1. vertical ZrNCl/GeI$_2$ heterostructure of monolayers: r²SCAN+rVV10 with HSE06 band edges CBM of ZrNCl relative to GeI$_2$ -0.950 eV
2. Cmcm SnSe(010) on Pa-3 RuSe2(100): r²SCAN+rVV10 with HSE06 band edges VBM of SnSe relative to RuSe$_2$ 0.892 eV, CBM of SnSe relative to RuSe$_2$ 0.156 eV
3. Pnma Sr$_2$Si(001)/P4/nmm PrSF(001) junction: r²SCAN+rVV10 with HSE06 band edges (remark: 4f levels left out) VBM of Sr$_2$Si relative to PrSF 2.40 eV, CBM of Sr$_2$Si relative to PrSF 1.11 eV
4. Ta(110)/1L BiOCl: r²SCAN+rVV10 ideal work of separation (unrelaxed) 0.769 J m⁻², interlayer spacing at the contact 2.36 Å, work function Φ of the contact 5.01 eV, E$_{vac}$(with sheet) − E$_{vac}$(without sheet) -0.782 eV
5. Fe3Ca on amorphous ZrO2: r2SCAN meta-GGA (remark: a learned potential made the glass) separated-electrode WF 2.89 eV, work of separation W$_{sep}$ without relaxation 2.77 J m⁻²
6. Fm$\bar{3}$m TaN(100)/I4$_1$/amd ScVO$_4$(110) interface: r²SCAN+rVV10 (remark: this method failed a lab check: work of separation) interfacial work of separation 1.71 J m⁻²
7. Pm$\bar{3}$m NdCd(110) deposited on P$\bar{3}$m1 CaCd$_2$As$_2$(0001): r²SCAN+rVV10 with HSE06 band edges (remark: this method failed a lab check: a barrier's change between two metals on one substrate; 4f levels left out) Φ$_{Bn}$ 0.609 eV, Φ$_{Bp}$ 0.297 eV
8. I4$_1$/amd BaCu$_2$O$_2$(100)/Fd$\bar{3}$m CoCr$_2$O$_4$(111) junction, coincidence cell 2: r²SCAN+rVV10 with HSE06 band edges VBM of BaCu$_2$O$_2$ relative to CoCr$_2$O$_4$ 1.18 eV, CBM of BaCu$_2$O$_2$ relative to CoCr$_2$O$_4$ -0.0919 eV
9. P$\bar{3}$m1 MgO$_2$H$_2$(0001)/P$\bar{3}$m1 MgCl$_2$(0001) junction: r²SCAN+rVV10 with HSE06 band edges VBM of MgO$_2$H$_2$ relative to MgCl$_2$ 3.43 eV, CBM of MgO$_2$H$_2$ relative to MgCl$_2$ 2.97 eV
10. Pmn2$_1$ AgCd$_2$GaS$_4$(110)/P6$_3$/mmc WS$_2$(0001) interface: r²SCAN+rVV10 interfacial work of separation 0.247 J m⁻², closest atomic contact across the interface 3.10 Å, interface dipole 0.127 eV
11. TiN(001)/CaF$_2$(111): r²SCAN+rVV10 metal–substrate distance 2.13 Å
12. P4/nmm SmSF(001)/P6$_3$mc ZnO(11$\bar{2}$0) interface: r²SCAN+rVV10 interfacial work of separation 1.65 J m⁻², closest atomic contact across the interface 2.27 Å, interface dipole 0.837 eV
13. P6$_3$mc BeO(10$\bar{1}$0)/R$\bar{3}$m CuRhO$_2$(11$\bar{2}$0) interface: r²SCAN+rVV10 interfacial work of separation 1.11 J m⁻², closest atomic contact across the interface 1.66 Å, interface dipole -0.353 eV
14. Al on Ge(110): r²SCAN with HSE06 band edges Φ$_{Bn}$ 0.655 eV, Φ$_{Bp}$ -0.00190 eV; vs experimental value: Al on Ge: Schottky barrier for electrons 0.48 eV (300 K, n-type, vacuum-cleaved surface, capacitance-voltage), Schottky barrier for holes 0.18 eV (Fermi level above valence maximum at interface, from Schottky barrier data)
15. Cmcm YSi(010)/Cmcm V$_2$B$_3$(111) interface: r²SCAN+rVV10 interfacial work of separation 2.44 J m⁻², closest atomic contact across the interface 2.35 Å, work function of YSi minus that of V$_2$B$_3$ -2.28 eV
16. In0.625Al0.1875Ga0.1875As0.9375P0.0625/GaSb on GaSb(001): HSE06 + spin-orbit coupling CBM of GaSb relative to In$_{0.625}$Al$_{0.1875}$Ga$_{0.1875}$As$_{0.9375}$P$_{0.0625}$ 0.617 eV, VBM of In$_{0.625}$Al$_{0.1875}$Ga$_{0.1875}$As$_{0.9375}$P$_{0.0625}$ relative to GaSb -0.560 eV, computed band gap E$_g$ of In$_{0.625}$Al$_{0.1875}$Ga$_{0.1875}$As$_{0.9375}$P$_{0.0625}$ 0.533 eV, computed band gap E$_g$ of GaSb 0.589 eV
17. P6$_3$mc KSnAs(10$\bar{1}$0)/Fm$\bar{3}$m SrS(100) junction: r²SCAN+rVV10 with HSE06 band edges VBM of KSnAs relative to SrS 2.71 eV, CBM of KSnAs relative to SrS 0.154 eV
18. P2$_1$2$_1$2$_1$ Ag$_2$GeO$_3$(001)/Pm$\bar{3}$m SrTiO$_3$(110) interface: r²SCAN+rVV10 interfacial work of separation 1.47 J m⁻², closest atomic contact across the interface 1.73 Å, interface dipole -0.519 eV
19. P-3m1 PtSe2(0001) on F-43m BN(110): r²SCAN+rVV10 closest atomic contact across the interface 3.34 Å, interface dipole 0.145 eV
20. vertical MgBr$_2$/GaS heterostructure of monolayers: r²SCAN+rVV10 with HSE06 band edges (remark: this method failed a lab check: barrier for holes) VBM of GaS relative to MgBr$_2$ 1.25 eV
21. Im$\bar{3}$m Mo(110)/Fm$\bar{3}$m Co$_2$FeAl(110) interface: r²SCAN+rVV10 interfacial work of separation 4.99 J m⁻², closest atomic contact across the interface 2.49 Å, work function of Mo minus that of Co$_2$FeAl -0.339 eV
22. P$\bar{4}$m2 InGaAs$_2$(100) [zincblende (110)]/P4mm BaTiO$_3$(100) junction: r²SCAN+rVV10 with HSE06 band edges VBM of InGaAs$_2$ relative to BaTiO$_3$ 2.56 eV, CBM of InGaAs$_2$ relative to BaTiO$_3$ -0.166 eV
23. P6/mmm NbAu$_2$(11$\bar{2}$0) deposited on I$\bar{4}$2m Cu$_2$CdGeSe$_4$(001): r²SCAN+rVV10 with HSE06 band edges (remark: this method failed a lab check: a barrier's change between two metals on one substrate) Φ$_{Bn}$ 0.409 eV, Φ$_{Bp}$ 0.419 eV
24. P4/mmm FePt(101) on P4/mmm CoPt(101): r²SCAN+rVV10 interfacial work of separation 4.38 J m⁻², closest atomic contact across the interface 2.64 Å, work function of FePt minus that of CoPt -0.337 eV